First-principles data

Formula; Case; Functional; Remark; Rh 3d5/2 binding energy (referenced to the Fermi level, calibrated to one measured line) [eV]; Rh 3d5/2 chemical shift referenced to the substrate's own Rh 3d5/2 line [eV]; Initial-state contribution to the Rh 3d5/2 core-level shift relative to the substrate peak [eV]; Final-state contribution to the Rh 3d5/2 core-level shift relative to the substrate peak [eV]
clean Rh(111); "surface Rh atom (bonded to 9 Rh, and to Cl of the adsorbate; level with the adsorbate-free surface's top heavy atom; one of 3 alike) beside intact adsorbed SiHCl3, surface coverage 1.01 nm⁻²"; r2SCAN ΔSCF on r2SCAN+rVV10 geometries; "its lab check passed, but had no case like this; at best metastable, as a reacted form is lower"; 306.77; -0.45; -0.47; 0.02